DFT results

compound; space group; case; theory; result
monoclinic Al3InO6; Pc, No. 7; -; GGA-PBEsol; "unit cell dimension a 4.960 Å; lattice parameter b 5.107 Å; unit-cell parameter c 8.766 Å; density ρ 5.264 g/cc; mean nearest-neighbour (NN) spacing 1.903 Å; lattice angle β of the conventional cell 124.0 °"
BiSb3Se3Te3; -; sheet; GGA-PBEsol; "unit cell dimension a 4.139 Å; lattice parameter b 7.174 Å; mean nearest-neighbour (NN) spacing 2.896 Å; vertical distance between the top and bottom atoms 7.131 Å; minimum first-shell distance around Bi 2.871 Å; first-shell Bi bond distance (max.) 3.067 Å"